Computed values

Formula	Symmetry	Method	Volume [Å³ per atom]
NiZr24W7N48	Cm	r²SCAN	12.4
Nb4PTe4	Pbam	r²SCAN	27.8